With HSE06-D3(BJ)//r2SCAN+rVV10 with a ωB97M-V cluster correction, we obtain for the etch step (*O)SiF3 + H(g) → *O• + SiHF3(g) (H• breaking the last Si-O back bond, from the Si side; once the site has reacted with 1 HF) on F-terminated α-quartz SiO₂(0001) (9.7 F/nm²) (1.44 nm² supercell) (remark: r2SCAN+rVV10 missed its lab check on barriers; a lower path may exist; semilocal DFT tends to lower or remove radicals' barriers) an overall barrier (largest rise from any state to a later one, desorption included) of 2.60 eV.